Relaxed structures from a DFT study of interstitial Ag in Al4Sb3As (P-43m)

They can include metastable forms and reference structures, such as a clean host or a free molecule. Learned potentials proposed many of the starting structures, and made any amorphous part.

A periodic cell (AgAl24As6Sb18, net moment 1 μB), relaxed in HSE06 with forces of up to 0.11 eV/Å left:
49
Lattice="-6.0351 -6.0351 6.0351 -6.0351 6.0351 6.0351 -6.0351 0 -12.0703" pbc="T T T"
Sb -9.045 -0.007 -9.053
Al -7.485 1.46 -7.492
Sb -9.065 -3.005 -6.056
As -6.011 0.044 -6.06
Sb -9.048 3.017 -6.039
Al -10.66 -4.627 -4.628
Al -7.443 -1.42 -4.62
Al -10.629 1.465 -4.593
Al -4.581 1.465 -4.584
Sb -12.087 -3.009 -3.033
Ag -9.048 -3.027 -3.022
Sb -6.014 -3.01 -3
Sb -15.084 -0.005 -3.006
Sb -9.052 0.029 -3.015
Sb -3.019 -0.004 -3.028
Sb -12.075 3.022 -3.017
Al -10.66 -1.419 -1.41
Al -4.574 -1.427 -1.429
Al -13.52 1.463 -1.447
Al -7.473 1.464 -1.438
Al -10.626 4.573 -1.438
Sb -9.038 -3.005 0.021
As -12.094 0.045 0.031
As -6.024 0.014 0.005
Sb -9.054 3.018 0.007
Al -13.511 -1.463 1.443
Al -7.459 -1.428 1.46
Al -4.575 1.446 1.458
Al -10.615 1.459 1.461
Al -7.482 4.562 1.471
Sb -12.063 -3.013 3.021
Sb -6.036 -3.029 3.02
Sb -15.087 -0.03 3.02
Sb -9.055 -0.008 3.02
Sb -6.037 2.995 3.021
Al -7.485 -4.608 4.58
Al -10.594 -1.472 4.599
Al -4.608 -1.426 4.578
Al -13.476 1.407 4.633
Al -7.495 1.447 4.585
Al -4.585 4.562 4.568
Sb -9.034 -3.036 6.041
As -6.043 0.015 6.033
Sb -9.072 3.001 6.038
As -6.059 5.979 6.003
As -12.042 -0.057 6.07
Al -7.492 -1.428 7.468
Al -10.619 1.427 7.498
Al -7.506 4.563 7.476

A periodic cell (AgAl24As6Sb18, charge -1), relaxed in HSE06:
49
Lattice="-6.0351 -6.0351 6.0351 -6.0351 6.0351 6.0351 -6.0351 0 -12.0703" pbc="T T T"
Sb -9.037 -0.011 -9.048
Al -7.468 1.481 -7.503
As -6.008 0.071 -6.065
Sb -9.077 -2.993 -6.045
Sb -9.039 3.021 -6.043
Al -10.662 -4.629 -4.633
Al -7.444 -1.419 -4.622
Al -10.62 1.479 -4.586
Al -4.575 1.491 -4.604
Sb -12.07 -3 -3.043
Ag -9.052 -3.031 -3.016
Sb -6.028 -3.003 -2.991
Sb -15.074 -0.002 -2.999
Sb -9.056 0.029 -3.012
Sb -3.025 0.001 -3.039
Sb -12.08 3.029 -3.016
Al -10.666 -1.416 -1.399
Al -4.576 -1.422 -1.433
Al -13.527 1.49 -1.43
Al -7.48 1.478 -1.448
Al -10.629 4.583 -1.437
Sb -9.025 -2.995 0.01
As -6.022 0.02 -0.001
As -12.105 0.079 0.043
Sb -9.059 3.021 0.008
Al -13.51 -1.452 1.446
Al -7.452 -1.425 1.46
Al -4.569 1.43 1.456
Al -10.629 1.479 1.471
Al -7.479 4.55 1.483
Sb -12.056 -3.005 3.017
Sb -6.038 -3.04 3.02
Sb -15.09 -0.024 3.022
Sb -9.062 -0.013 3.015
Sb -6.038 2.973 3.023
Al -7.476 -4.643 4.578
Al -10.576 -1.487 4.612
Al -4.615 -1.424 4.574
Al -13.473 1.404 4.638
Al -7.505 1.434 4.59
Al -4.585 4.548 4.553
Sb -9.016 -3.055 6.042
As -6.043 0.02 6.035
Sb -9.093 2.989 6.039
As -6.059 5.942 5.989
As -12.034 -0.095 6.081
Al -7.489 -1.425 7.467
Al -10.627 1.395 7.5
Al -7.519 4.552 7.463

A periodic cell (AgAl24As6Sb18, charge +3), relaxed in HSE06:
49
Lattice="-6.0351 -6.0351 6.0351 -6.0351 6.0351 6.0351 -6.0351 0 -12.0703" pbc="T T T"
Sb -9.047 -0.012 -9.044
Al -7.515 1.436 -7.465
Al -10.613 4.569 -7.489
As -6.015 0.011 -6.073
Sb -9.093 -3.053 -6.036
Sb -9.047 3.022 -6.033
Al -10.714 -4.68 -4.622
Al -7.43 -1.364 -4.612
Al -4.615 1.431 -4.587
Al -10.644 1.479 -4.615
Sb -12.107 -3.039 -3.015
Ag -9.051 -3.025 -3.017
Sb -15.096 0.002 -2.997
Sb -3.006 0.002 -3.035
Sb -9.053 0.062 -3.016
Sb -12.083 3.013 -3.028
Sb -6.019 3.01 -3.004
Al -10.673 -1.365 -1.416
Al -4.579 -1.389 -1.435
Al -13.488 1.434 -1.445
Al -7.457 1.476 -1.417
Al -10.633 4.557 -1.441
Sb -9.012 -3.053 0.004
As -12.089 0.011 0.042
As -6.011 0.03 0
Sb -9.056 3.018 0.001
Al -13.504 -1.478 1.447
Al -1.476 -1.458 1.434
Al -10.588 1.438 1.436
Al -7.421 -1.377 1.455
Al -4.583 1.465 1.463
Al -7.488 4.567 1.453
Sb -6.033 -3.043 3.02
Sb -15.087 -0.049 3.021
Sb -9.056 -0.012 3.012
Sb -12.03 3.003 3.017
Sb -6.033 3.009 3.021
Al -7.496 -4.59 4.581
Al -10.59 -1.459 4.603
Al -4.645 -1.378 4.586
Al -13.422 1.359 4.627
Al -7.484 1.465 4.576
As -6.056 0.031 6.038
Sb -9.085 2.996 6.012
As -6.077 5.98 5.994
Sb -9.02 -3.036 6.061
As -12.025 -0.056 6.078
Al -7.483 -1.39 7.479
Al -10.607 1.444 7.495

A periodic cell (AgAl24As6Sb18, charge +2, net moment 1 μB), relaxed in HSE06:
49
Lattice="-6.0351 -6.0351 6.0351 -6.0351 6.0351 6.0351 -6.0351 0 -12.0703" pbc="T T T"
Sb -9.05 -0.01 -9.047
Al -7.512 1.438 -7.472
Sb -9.076 -3.034 -6.053
As -6.014 0.018 -6.067
Sb -9.054 3.02 -6.033
Al -10.697 -4.654 -4.624
Al -7.43 -1.392 -4.619
Al -4.605 1.433 -4.575
Al -10.644 1.465 -4.609
Sb -12.112 -3.024 -3.016
Ag -9.049 -3.026 -3.02
Sb -15.092 -0.002 -3.003
Sb -9.052 0.043 -3.016
Sb -3.011 -0.002 -3.029
Sb -12.076 3.016 -3.023
Sb -6.026 3.014 -3.009
Al -13.498 1.434 -1.456
Al -10.672 -1.391 -1.41
Al -4.573 -1.411 -1.429
Al -7.458 1.463 -1.422
Al -10.63 4.56 -1.438
Sb -9.027 -3.033 0.02
As -12.089 0.018 0.036
As -6.013 0.021 0.006
Sb -9.05 3.018 0.002
Al -13.507 -1.475 1.444
Al -10.59 1.439 1.442
Al -7.436 -1.401 1.458
Al -4.579 1.462 1.464
Al -7.485 4.569 1.459
Sb -6.033 -3.033 3.02
Sb -15.087 -0.038 3.02
Sb -9.053 -0.009 3.016
Sb -12.025 3.014 3.02
Sb -6.034 3.011 3.02
Al -7.497 -4.585 4.579
Al -10.598 -1.462 4.594
Al -4.631 -1.4 4.582
Al -13.44 1.382 4.629
Al -7.489 1.462 4.575
Al -4.582 4.57 4.578
Sb -9.036 -3.028 6.049
As -6.054 0.021 6.034
Sb -9.068 3.005 6.025
As -6.072 5.994 6.001
As -12.03 -0.042 6.072
Al -7.493 -1.412 7.471
Al -10.605 1.45 7.496
Al -7.504 4.573 7.48

A periodic cell (AgAl24As6Sb18, charge +1), relaxed in DD-RSH-CAM:
49
Lattice="-6.0351 -6.0351 6.0351 -6.0351 6.0351 6.0351 -6.0351 0 -12.0703" pbc="T T T"
Al -7.505 1.437 -7.479
Sb -9.057 -3.014 -6.074
As -6.01 0.023 -6.058
Sb -9.057 3.017 -6.036
Al -10.672 -4.633 -4.633
Al -7.438 -1.411 -4.625
Al -4.589 1.44 -4.564
Al -10.64 1.455 -4.605
Sb -12.112 -3.014 -3.021
Ag -9.045 -3.027 -3.025
Sb -15.087 -0.005 -3.014
Sb -9.052 0.037 -3.015
Sb -3.014 -0.005 -3.018
Sb -12.071 3.016 -3.022
Sb -6.032 3.017 -3.009
Al -13.512 1.439 -1.466
Al -10.664 -1.411 -1.405
Al -4.57 -1.427 -1.422
Al -7.462 1.455 -1.426
Al -10.628 4.563 -1.438
Sb -9.046 -3.015 0.04
As -12.093 0.023 0.028
As -6.023 0.01 0.012
Sb -9.047 3.017 0.005
Al -13.511 -1.473 1.443
Al -10.597 1.438 1.448
Al -7.459 -1.429 1.461
Al -4.578 1.458 1.459
Al -7.484 4.573 1.464
Sb -6.035 -3.02 3.02
Sb -15.087 -0.037 3.02
Sb -9.048 -0.006 3.022
Sb -3.02 -0.005 3.016
Sb -12.025 3.021 3.027
Sb -6.034 3.011 3.02
Al -7.493 -4.579 4.577
Al -10.604 -1.462 4.587
Al -4.61 -1.427 4.578
Al -13.465 1.4 4.639
Al -7.49 1.456 4.58
Al -4.583 4.574 4.575
Sb -9.048 -3.024 6.038
As -6.045 0.009 6.029
Sb -9.055 3.011 6.036
As -6.065 6.004 6.007
As -12.037 -0.031 6.069
Al -7.497 -1.429 7.462
Al -10.609 1.457 7.499
Al -7.498 4.573 7.488

A periodic cell (AgAl24As6Sb18, net moment 1 μB), relaxed in DD-RSH-CAM:
49
Lattice="-6.0351 -6.0351 6.0351 -6.0351 6.0351 6.0351 -6.0351 0 -12.0703" pbc="T T T"
Sb -9.048 -0.007 -9.053
Al -7.488 1.457 -7.493
Sb -9.066 -3.006 -6.061
As -6.003 0.05 -6.067
Sb -9.047 3.018 -6.04
Al -10.673 -4.636 -4.638
Al -7.435 -1.409 -4.631
Al -10.631 1.466 -4.596
Al -4.579 1.462 -4.582
Sb -12.094 -3.009 -3.031
Ag -9.049 -3.027 -3.02
Sb -15.083 -0.006 -3.008
Sb -9.052 0.038 -3.015
Sb -3.019 -0.005 -3.025
Sb -12.076 3.02 -3.018
Al -10.668 -1.409 -1.399
Al -4.575 -1.427 -1.427
Al -13.522 1.461 -1.45
Al -7.471 1.466 -1.435
Al -10.626 4.571 -1.441
Sb -9.036 -3.006 0.028
As -6.023 0.015 0.007
As -12.102 0.051 0.038
Sb -9.054 3.017 0.008
Al -13.511 -1.464 1.446
Al -7.457 -1.428 1.46
Al -4.574 1.447 1.457
Al -10.613 1.456 1.461
Al -7.482 4.561 1.473
Sb -12.061 -3.014 3.021
Sb -6.035 -3.026 3.02
Sb -15.087 -0.032 3.02
Sb -9.053 -0.009 3.021
Sb -12.042 3.026 3.034
Sb -6.036 2.994 3.022
Al -7.486 -4.606 4.576
Al -10.593 -1.474 4.597
Al -4.609 -1.427 4.578
Al -13.464 1.398 4.642
Al -7.496 1.447 4.586
Al -4.585 4.561 4.566
Sb -9.033 -3.035 6.039
As -6.044 0.015 6.032
Sb -9.072 3.002 6.038
As -6.069 5.972 5.994
As -12.032 -0.063 6.079
Al -7.491 -1.428 7.465
Al -10.617 1.43 7.501
Al -7.508 4.562 7.478

A periodic cell (AgAl24As6Sb18, charge -1), relaxed in DD-RSH-CAM:
49
Lattice="-6.0351 -6.0351 6.0351 -6.0351 6.0351 6.0351 -6.0351 0 -12.0703" pbc="T T T"
Sb -9.039 -0.009 -9.053
Al -7.473 1.477 -7.503
Sb -9.077 -2.997 -6.05
As -5.997 0.079 -6.072
Sb -9.038 3.018 -6.04
Al -10.676 -4.638 -4.644
Al -7.434 -1.41 -4.635
Al -10.622 1.475 -4.588
Al -4.572 1.488 -4.599
Sb -12.077 -3.004 -3.039
Ag -9.053 -3.031 -3.016
Sb -6.022 -3.002 -2.995
Sb -15.077 -0.006 -3
Sb -9.055 0.034 -3.012
Sb -3.024 -0.005 -3.035
Sb -12.077 3.025 -3.015
Al -10.676 -1.408 -1.39
Al -4.579 -1.423 -1.431
Al -13.53 1.486 -1.434
Al -7.478 1.475 -1.445
Al -10.628 4.582 -1.44
Sb -9.026 -2.998 0.014
As -6.022 0.018 0.002
As -12.112 0.084 0.049
Sb -9.06 3.019 0.007
Al -13.511 -1.452 1.447
Al -7.454 -1.426 1.461
Al -4.571 1.434 1.455
Al -10.626 1.476 1.472
Al -7.479 4.55 1.48
Sb -12.059 -3.009 3.017
Sb -6.036 -3.034 3.021
Sb -15.089 -0.024 3.022
Sb -9.059 -0.011 3.018
Sb -6.037 2.98 3.023
Al -7.482 -4.636 4.574
Al -10.579 -1.487 4.608
Al -4.612 -1.423 4.575
Al -13.459 1.397 4.647
Al -7.501 1.436 4.589
Al -4.587 4.548 4.557
Sb -9.017 -3.048 6.043
As -6.043 0.018 6.033
Sb -9.089 2.992 6.038
As -6.073 5.939 5.981
As -12.023 -0.097 6.089
Al -7.487 -1.425 7.468
Al -10.622 1.401 7.503
Al -7.518 4.55 7.467

A periodic cell (AgAl24As6Sb18, charge +3), relaxed in DD-RSH-CAM:
49
Lattice="-6.0351 -6.0351 6.0351 -6.0351 6.0351 6.0351 -6.0351 0 -12.0703" pbc="T T T"
Sb -9.048 -0.011 -9.046
Al -7.515 1.436 -7.467
Al -10.613 4.572 -7.488
As -6.013 0.013 -6.073
Sb -9.092 -3.053 -6.047
Sb -9.047 3.02 -6.034
Al -10.711 -4.678 -4.626
Al -7.43 -1.364 -4.617
Al -4.613 1.432 -4.586
Al -10.643 1.477 -4.615
Sb -12.111 -3.039 -3.015
Ag -9.051 -3.024 -3.017
Sb -15.096 0.001 -2.999
Sb -3.005 0.001 -3.032
Sb -9.053 0.063 -3.016
Sb -12.083 3.011 -3.029
Sb -6.019 3.008 -3.003
Al -10.672 -1.365 -1.411
Al -4.58 -1.389 -1.435
Al -13.49 1.435 -1.446
Al -7.459 1.474 -1.418
Al -10.632 4.559 -1.441
Sb -9.014 -3.052 0.014
As -12.091 0.013 0.043
As -6.013 0.029 0
Sb -9.055 3.016 0.002
Al -13.505 -1.475 1.447
Al -1.475 -1.456 1.433
Al -10.588 1.438 1.437
Al -7.423 -1.378 1.456
Al -4.584 1.463 1.459
Al -7.489 4.57 1.453
Sb -6.033 -3.043 3.02
Sb -15.087 -0.051 3.021
Sb -9.056 -0.011 3.014
Sb -12.027 3.003 3.017
Sb -6.033 3.006 3.021
Al -7.493 -4.59 4.581
Al -10.59 -1.457 4.605
Al -4.643 -1.378 4.585
Al -13.425 1.361 4.631
Al -7.483 1.463 4.579
As -6.054 0.03 6.038
Sb -9.085 2.994 6.013
As -6.077 5.98 5.993
Sb -9.02 -3.037 6.06
As -12.025 -0.056 6.079
Al -7.482 -1.39 7.479
Al -10.609 1.444 7.495

A periodic cell (AgAl24As6Sb18, charge +2, net moment 1 μB), relaxed in DD-RSH-CAM:
49
Lattice="-6.0351 -6.0351 6.0351 -6.0351 6.0351 6.0351 -6.0351 0 -12.0703" pbc="T T T"
Sb -9.051 -0.009 -9.049
Al -7.512 1.437 -7.472
Sb -9.075 -3.034 -6.06
As -6.012 0.019 -6.068
Sb -9.053 3.02 -6.034
Al -10.696 -4.655 -4.628
Al -7.43 -1.389 -4.623
Al -4.604 1.433 -4.574
Al -10.643 1.464 -4.61
Sb -12.114 -3.025 -3.016
Ag -9.049 -3.025 -3.02
Sb -15.092 -0.003 -3.004
Sb -9.052 0.047 -3.016
Sb -3.01 -0.003 -3.026
Sb -12.076 3.015 -3.024
Sb -6.026 3.013 -3.007
Al -13.499 1.435 -1.457
Al -10.672 -1.389 -1.407
Al -4.574 -1.41 -1.428
Al -7.459 1.463 -1.422
Al -10.63 4.561 -1.439
Sb -9.029 -3.033 0.028
As -12.092 0.019 0.037
As -6.015 0.02 0.006
Sb -9.05 3.017 0.002
Al -13.507 -1.475 1.444
Al -1.468 -1.461 1.443
Al -10.591 1.438 1.442
Al -7.437 -1.401 1.458
Al -4.58 1.461 1.462
Al -7.485 4.57 1.459
Sb -6.033 -3.033 3.02
Sb -15.087 -0.041 3.02
Sb -9.053 -0.009 3.017
Sb -12.023 3.013 3.02
Sb -6.034 3.01 3.02
Al -7.495 -4.585 4.579
Al -10.598 -1.461 4.595
Al -4.63 -1.4 4.582
Al -13.441 1.382 4.633
Al -7.487 1.46 4.578
Al -4.582 4.571 4.579
Sb -9.035 -3.029 6.049
As -6.052 0.02 6.034
Sb -9.069 3.004 6.025
As -6.073 5.993 6
As -12.03 -0.043 6.073
Al -7.491 -1.411 7.471
Al -10.607 1.449 7.497
